With r2SCAN+D3(BJ), we obtain for SnTi$_{2}$S$_{2}$SeTe$_{3}$ (P1) a mean atomic volume of 25.8 A^3/atom.

Calculations on Ti2MoNi (P4/mmm) with EAM (force field) yield a mean atomic volume of 15.5 A^3/atom.

Calculations on the Ti-W-Al compound TiW$_{2}$Al$_{9}$ (Fmmm) with PBEsol yield a mean atomic volume of 15.0 A^3/atom.

With PBEsol, we obtain for ZrNb3Ru (R3m) a mean atomic volume of 17.1 A^3/atom.

Calculations on HfMoSi4 (P4/mmm) with PBEsol yield a mean atomic volume of 14.5 A^3/atom.

Calculations on BeZn$_{2}$Te$_{3}$ (beryllium zinc telluride) (P3m1) with PET-OMAD-S+D3(BJ) (machine-learned potential) yield a mean atomic volume of 25.1 A^3/atom.

Calculations on BaPb$_{3}$Cu$_{4}$Te$_{8}$ (barium lead copper telluride) (I4mm) with MACE-MPA-0 (machine-learned potential) yield a mean atomic volume of 30.7 A^3/atom.

Calculations on GaSn$_{2}$As (gallium tin arsenide) (I$\bar{4}$2d) with r2SCAN+SOC yield a mean atomic volume of 29.1 A^3/atom.

With r2SCAN, we obtain for the Ta-W compound TaW$_{6}$ (R$\bar{3}$) a mean atomic volume of 16.1 A^3/atom.

Calculations on W4Ta3Mo9 (Pm-3m) with PET-OMat-S (machine-learned potential) yield a mean atomic volume of 16.3 A^3/atom.

With PBEsol, we obtain for the Mo-Ir-Ni compound Mo$_{3}$Ir$_{2}$Ni (Amm2) a mean atomic volume of 14.1 A^3/atom.

With PET-OMat-S (machine-learned potential), we obtain for WCo3Al2 (P4/mmm) a mean atomic volume of 12.1 A^3/atom.